Simulation summary

Task: estimate the HSE result for the (100) facet of Ti5In2Sn (I4/mmm) (6.2 Å slab) (remark: doubtful: it includes the strain energy of another functional's geometry).
Answer: surface energy 1.6 J/m2

Q: What does DFT-LDA give for the (100) facet of Zn2GaPN4 (I-4) (11.1 Å slab) (remark: doubtful: it includes the strain energy of another functional's geometry)?
A: The surface energy is 3.0 J/m2.

Task: estimate the r²SCAN result for the (010) facet of V4Ni2P3 (Amm2) (15.7 Å slab).
Answer: surface energy 2.2 J/m2

Q: What does PET-OMat-S (machine-learned potential) give for the (110) surface of Y5Cu4Al (P4/mmm) (9.7 Å film)?
A: The surface energy is 0.9 J/m2.

Task: estimate the r2SCAN+SOC result for the (010) facet of BaZnInGa2 (Imm2) (11.3 Å slab).
Answer: surface energy 0.7 J/m2

Q: What does TM give for the (11-20) surface of LaZrPd2Sb2 (P-3m1) (9.1 Å film) (remark: doubtful: it includes the strain energy of another functional's geometry)?
A: The surface energy is 1.4 J/m2.

Q: What does rigid-ion Morse (force field) give for the (100) facet of ZrSnO4 (I-4m2) (5.9 Å slab)?
A: The surface energy is 1.9 J/m2.

Q: What does GGA-PBEsol give for the (100) facet of Cs2UO4 (I4/mmm) (10.9 Å slab)?
A: The surface energy is 0.5 J/m2.

Q: What does HISS give for the (100) facet of FeCoHfSi2 (I-4m2) (5.6 Å slab) (remark: doubtful: it includes the strain energy of another functional's geometry)?
A: The surface energy is 3.1 J/m2.

Task: estimate the r2SCAN+D3(BJ)-ATM result for the (100) facet of Ag3AsS4 (Pmn21) (15.5 Å slab).
Answer: surface energy 0.4 J/m2

Q: What does GGA-PBEsol give for the (0001) facet of Ta3Mo4 (R-3m) (6.5 Å slab)?
A: The surface energy is 3.8 J/m2.

Task: estimate the r²SCAN result for the (11-20) surface of MgCN2 (P63/mmc) (8.1 Å film).
Answer: surface energy 0.9 J/m2

Task: estimate the SevenNet-0+D3(BJ) (machine-learned potential) result for the (110) facet of CuBO2 (I-42d) (12.2 Å slab).
Answer: surface energy 0.8 J/m2

Q: What does GGA-PBEsol give for the (100) surface of VSiSb (P4/nmm) (3.5 Å film)?
A: The surface energy is 1.6 J/m2.

Q: What does PET-OMat-S (machine-learned potential) give for the (010) facet of KAu3Sn3 (Pmmn) (11.5 Å slab)?
A: The surface energy is 0.5 J/m2.

Task: estimate the HSE result for the (101) facet of Hf5N4 (I4/m) (11.5 Å slab) (remark: doubtful: it includes the strain energy of another functional's geometry).
Answer: surface energy 2.3 J/m2